Simulation summary

* melt-quenched amorphous As9Se51Te40: r2SCAN+rVV10 (remark: a learned potential made the glass) constant-volume specific heat (harmonic approximation, 100 K) 0.199 kJ/(kg K), constant-volume specific heat (harmonic approximation, 150 K) 0.225 kJ/(kg K), constant-volume specific heat (harmonic approximation, 200 K) 0.237 kJ/(kg K), constant-volume specific heat (harmonic approximation, 250 K) 0.242 kJ/(kg K), constant-volume specific heat (harmonic approximation, 300 K) 0.246 kJ/(kg K), constant-volume specific heat (harmonic approximation, 400 K) 0.249 kJ/(kg K)
* a-B14Fe78Hf8: DFT (r2SCAN) (remark: a learned potential made the glass) constant-volume specific heat (harmonic approximation, 500 K) 0.400 kJ/(kg K), constant-volume specific heat (harmonic approximation, 600 K) 0.406 kJ/(kg K)
* amorphous Ge22Sb10Se39Te29: r2SCAN+rVV10 (remark: a learned potential made the glass) constant-volume specific heat (harmonic approximation, 500 K) 0.256 kJ/(kg K), constant-volume specific heat (harmonic approximation, 600 K) 0.257 kJ/(kg K)
* melt-quenched amorphous ZnO-GeO2-In2O3-SnO2 (27.8 mol% GeO2, 11.8 mol% SnO2 and 7 mol% In2O3, balance ZnO): r2SCAN+rVV10 (remark: a learned potential made the glass) constant-volume specific heat (harmonic approximation, 100 K) 0.208 kJ/(kg K), constant-volume specific heat (harmonic approximation, 150 K) 0.297 kJ/(kg K), constant-volume specific heat (harmonic approximation, 200 K) 0.365 kJ/(kg K), constant-volume specific heat (harmonic approximation, 250 K) 0.416 kJ/(kg K), constant-volume specific heat (harmonic approximation, 300 K) 0.454 kJ/(kg K), constant-volume specific heat (harmonic approximation, 400 K) 0.502 kJ/(kg K)
* a-Co82Hf18: DFT (r2SCAN) (remark: a learned potential made the glass; some cells are partly ordered) constant-volume specific heat (harmonic approximation, 500 K) 0.302 kJ/(kg K), constant-volume specific heat (harmonic approximation, 600 K) 0.305 kJ/(kg K)
* melt-quenched amorphous ZrO2-BaO-TiO2 (33 mol% BaO and 10 mol% TiO2, balance ZrO2): r2SCAN+rVV10 (remark: a learned potential made the glass) constant-volume specific heat (harmonic approximation, 500 K) 0.469 kJ/(kg K), constant-volume specific heat (harmonic approximation, 600 K) 0.483 kJ/(kg K)
* melt-quenched amorphous La0.56Al0.44O1.5: r2SCAN+rVV10 (remark: a learned potential made the glass) constant-volume specific heat (harmonic approximation, 500 K) 0.490 kJ/(kg K), constant-volume specific heat (harmonic approximation, 600 K) 0.506 kJ/(kg K)
* melt-quenched amorphous As34Ge15Se51: r2SCAN+rVV10 (remark: a learned potential made the glass) constant-volume specific heat (harmonic approximation, 100 K) 0.220 kJ/(kg K), constant-volume specific heat (harmonic approximation, 150 K) 0.266 kJ/(kg K), constant-volume specific heat (harmonic approximation, 200 K) 0.288 kJ/(kg K), constant-volume specific heat (harmonic approximation, 250 K) 0.301 kJ/(kg K), constant-volume specific heat (harmonic approximation, 300 K) 0.308 kJ/(kg K), constant-volume specific heat (harmonic approximation, 400 K) 0.315 kJ/(kg K)